Task: estimate the RPBE result for the PbInPdRhBa(112) surface [P4/nmm] (remark: on (112), C next to Ba and Rh, O to Ba, In and Rh).
Answer: RPBE activation energy for CO₂* dissociation 0.65 eV and final-state energy EFS for CO₂ dissociation (adjacent fragments, RPBE) -0.97 eV

Q: What does RPBE give for the (131) surface of YNi15Sb4 [P4/m] (remark: on (131), nearest to Ni)?
A: The RPBE activation energy for CO₂* dissociation is 0.40 eV, the CO₂ dissociation TS energy (RPBE) is -0.09 eV and the final-state energy EFS for CO₂ dissociation (adjacent fragments, RPBE) is -1.04 eV.